DFT results

## SnY2Te [I41/amd]
r²SCAN+rVV10 results
ħω_p (intraband, unscreened): 1.99 eV
first (lowest) plasmon energy: 14.87 eV
total solar absorptance of an opaque surface: 58 %
light transmittance τv of a 10 nm layer: 37 %
hyperbolic spectral bandwidth Δ(ħω): 0.00 eV
mean imaginary part of the interband dielectric function from 800 to 2500 nm: 16

## IrNiTe4 [P2/m]
r²SCAN+rVV10 results
ħω_p (intraband, unscreened): 3.69 eV
minimum unscreened ħω_p over polarizations: 2.64 eV
first (lowest) plasmon energy: 19.21 eV
−ε′/ε″ (633 nm): 0.17
total solar absorptance of an opaque surface: 43 %
light transmittance τv of a 10 nm layer: 26 %

## Sr2PtSi3 [P6/mmm]
DFT-r2SCAN results
ħω_p (intraband, unscreened): 3.14 eV
minimum unscreened ħω_p over polarizations: 2.54 eV
first (lowest) plasmon energy: 13.52 eV
total solar absorptance of an opaque surface: 56 %
light transmittance τv of a 10 nm layer: 42 %
hyperbolic spectral bandwidth Δ(ħω): 0.00 eV

## BiAuCa4O [I4mm]
r²SCAN+rVV10 results
ħω_p (intraband, unscreened): 2.19 eV
minimum unscreened ħω_p over polarizations: 2.11 eV
first (lowest) plasmon energy: 1.51 eV
spectral width of the transmission window above the plasmon: 0.00 eV
total solar absorptance of an opaque surface: 64 %
light transmittance τv of a 10 nm layer: 57 %